Simulation summary

According to DFT-r2SCAN, a (101)-oriented surface of CoCr2 in I4/mmm, No. 139 (thickness t = 9.4 Å) has a work function of 4.63 eV. According to r2SCAN+SOC, a (101)-oriented surface of MoTa3 in P4/nmm, No. 129 (thickness t = 9.4 Å) has a work function of 3.71 eV. According to HISS, a (100)-oriented surface of GaAg2SrS4 in I-42m, No. 121 (thickness t = 16.8 Å) has a work function of 6.77 eV. At the rev-vdW-DF2 level, a sheet of Hf3TiTe8 in R-3m (3 layers) shows a work function of 5.01 eV. According to DFT-HSE06, a (100)-oriented surface of NiSrGe2 in Cmmm, No. 65 (thickness t = 8.3 Å) (remark: doubtful: the cells may differ in a second way, such as a distortion that only some of them made, so their differences needn't come from the stated change) has a work function of 3.70 eV. At the DFT-PBEsol level, a (10-10)-oriented surface of Ti2WO6 in P-31m, No. 162 (thickness t = 12.9 Å) (remark: doubtful: the cell isn't fully relaxed) shows a work function of 3.27 eV. In experiments on Mo2C (phase not stated), the work function is 4.74 eV. According to r2SCAN+SOC, a (11-20)-oriented surface of dimolybdenum carbide in R-3m, No. 166 (thickness t = 5.9 Å) has a work function of 3.98 eV. According to DFT-PBEsol, the (100) surface of SrHg2In2 in I4/mmm (4.6 Å film) has a work function of 3.98 eV. According to DFT-HSE06, a (110)-oriented surface of Ru4VHf5 in P4/mmm, No. 123 (thickness t = 4.5 Å) (remark: not the ground state; doubtful) has a work function of 3.92 eV. At the DFT (LDA) level, a (100)-oriented surface of Rh3Ir7 in C2/m, No. 12 (thickness t = 13.5 Å) shows a work function of 5.24 eV. At the HISS+SOC level, a (110)-cut slab of IrMoTaTi (~9 Å thick) shows a work function of 4.76 eV. At the TM level, a (111)-oriented surface of In2Pd in Fm-3m, No. 225 (thickness t = 18.3 Å) shows a work function of 4.05 eV.